## LaBrI2 (space group Cmcm)
rVV10 results
remark: without LO-TO splitting
highest phonon wavenumber at q = 0 (without LO–TO splitting): 156 1/cm

## Fe5GaAl4 (space group P4/mmm)
MACE-MPA-0 (machine-learned potential) results
remark: without LO-TO splitting
highest phonon wavenumber at q = 0 (without LO–TO splitting): 296 1/cm

## RbMgMnCl6 (space group C2)
SevenNet-0 (machine-learned potential) results
remark: doubtful; without LO-TO splitting
highest phonon wavenumber at q = 0 (without LO–TO splitting): 280 1/cm

## Sc3Rh2PdGa3 (space group P-62m)
PBEsol results
remark: without LO-TO splitting
highest phonon wavenumber at q = 0 (without LO–TO splitting): 242 1/cm

## AgZn2AlSe4 (space group I-42m)
SevenNet-l3i5 (machine-learned potential) results
remark: without LO-TO splitting
highest phonon wavenumber at q = 0 (without LO–TO splitting): 339 1/cm

## Mg2La3In4 (space group C2/m)
PET-MAD-S 1.6 (machine-learned potential) results
remark: without LO-TO splitting
highest phonon wavenumber at q = 0 (without LO–TO splitting): 262 1/cm

## PtCu8 (space group I4/mmm)
PET-MAD-S 1.6 (machine-learned potential) results
remark: without LO-TO splitting
highest phonon wavenumber at q = 0 (without LO–TO splitting): 229 1/cm

## Ti4InGeC2 (space group P-6m2)
PBEsol results
remark: without LO-TO splitting
highest phonon wavenumber at q = 0 (without LO–TO splitting): 649 1/cm

## Ba2NiGe (space group R3m)
PET-OMat-S (machine-learned potential) results
remark: without LO-TO splitting
highest phonon wavenumber at q = 0 (without LO–TO splitting): 164 1/cm

## KNi2Sb2P2 (space group Immm)
MACE-MPA-0 (machine-learned potential) results
remark: without LO-TO splitting
highest phonon wavenumber at q = 0 (without LO–TO splitting): 313 1/cm

## CoAl3 (space group P6_3/mmc)
PET-OMat-S (machine-learned potential) results
remark: without LO-TO splitting
highest phonon wavenumber at q = 0 (without LO–TO splitting): 385 1/cm

## ScGeTe3 (space group P2_1/m)
rVV10 results
remark: without LO-TO splitting
highest phonon wavenumber at q = 0 (without LO–TO splitting): 213 1/cm

## MgAgCl3 (space group R-3)
PBEsol results
remark: without LO-TO splitting
highest phonon wavenumber at q = 0 (without LO–TO splitting): 292 1/cm

## Mg2HfPt3 (space group P-3m1)
SevenNet-l3i5 (machine-learned potential) results
remark: without LO-TO splitting
highest phonon wavenumber at q = 0 (without LO–TO splitting): 286 1/cm

## NbMoSi (space group P-62m)
PBEsol results
remark: without LO-TO splitting
highest phonon wavenumber at q = 0 (without LO–TO splitting): 466 1/cm

## ordered Mg0.4Hg0.2Zn0.4Te (space group Imm2)
PET-MAD-S 1.6 (machine-learned potential) results
remark: without LO-TO splitting
highest phonon wavenumber at q = 0 (without LO–TO splitting): 277 1/cm

## CaNi4Si6 (space group I-42m)
PBEsol results
remark: without LO-TO splitting
highest phonon wavenumber at q = 0 (without LO–TO splitting): 457 1/cm

## Mg8AuAl2 (space group Immm)
MACE-MPA-0 (machine-learned potential) results
remark: without LO-TO splitting
highest phonon wavenumber at q = 0 (without LO–TO splitting): 273 1/cm

## Ba2TaAs3 (space group Cmcm)
PBEsol results
remark: without LO-TO splitting
highest phonon wavenumber at q = 0 (without LO–TO splitting): 250 1/cm

## CsAsF4 (space group C2)
PBEsol results
remark: without LO-TO splitting
highest phonon wavenumber at q = 0 (without LO–TO splitting): 604 1/cm

## Mn2Co3Si (space group Cmmm)
PBEsol results
remark: without LO-TO splitting
highest phonon wavenumber at q = 0 (without LO–TO splitting): 362 1/cm

## Pd2AuSi4 (space group R-3m)
PBEsol results
remark: without LO-TO splitting
highest phonon wavenumber at q = 0 (without LO–TO splitting): 328 1/cm

## BaNi2Ge (space group R-3m)
MACE-MPA-0 (machine-learned potential) results
remark: without LO-TO splitting
highest phonon wavenumber at q = 0 (without LO–TO splitting): 216 1/cm

## Cs2Cd2SnTe4 (space group C2/m)
SevenNet-l3i5 (machine-learned potential) results
remark: without LO-TO splitting
highest phonon wavenumber at q = 0 (without LO–TO splitting): 138 1/cm